Computed values

BaS3Te in Pnma, No. 62; r2SCAN+rVV10 and r2SCAN; frequency of the strongest IR mode 191 cm^-1; intensity of the strongest IR band 411 km/mol; summed IR intensity ΣI_IR 1388 km/mol; maximum polar-mode LO frequency ω_LO 371 cm^-1
O8V2W in Cm, No. 8; r2SCAN meta-GGA; frequency of the strongest IR mode 736 cm^-1; intensity of the strongest IR band 3271 km/mol; summed IR intensity ΣI_IR 23270 km/mol; maximum polar-mode LO frequency ω_LO 1081 cm^-1
BiLa3O7 in Cmcm, No. 63; r2SCAN meta-GGA; frequency of the strongest IR mode 208 cm^-1; intensity of the strongest IR band 1770 km/mol; summed IR intensity ΣI_IR 9800 km/mol; maximum polar-mode LO frequency ω_LO 658 cm^-1
α-Dy2S3; r2SCAN meta-GGA; frequency of the strongest IR mode 205 cm^-1; intensity of the strongest IR band 598 km/mol; summed IR intensity ΣI_IR 2451 km/mol; maximum polar-mode LO frequency ω_LO 345 cm^-1
FeGa2O12P3 in C2, No. 5; r2SCAN+U and HSE06; frequency of the strongest IR mode 1043 cm^-1; intensity of the strongest IR band 2528 km/mol; summed IR intensity ΣI_IR 14439 km/mol; maximum polar-mode LO frequency ω_LO 1191 cm^-1
As2Be2Ca in P-3m1, No. 164; r2SCAN meta-GGA; frequency of the strongest IR mode 413 cm^-1; intensity of the strongest IR band 1309 km/mol; summed IR intensity ΣI_IR 2464 km/mol; maximum polar-mode LO frequency ω_LO 501 cm^-1
Bi3AuO6 in P2/m; r2SCAN meta-GGA; frequency of the strongest IR mode 440 cm^-1; intensity of the strongest IR band 1800 km/mol; summed IR intensity ΣI_IR 8619 km/mol; maximum polar-mode LO frequency ω_LO 611 cm^-1
O9Sr3W2 in C2/c, No. 15; r2SCAN meta-GGA; frequency of the strongest IR mode 642 cm^-1; intensity of the strongest IR band 2063 km/mol; summed IR intensity ΣI_IR 14457 km/mol; maximum polar-mode LO frequency ω_LO 897 cm^-1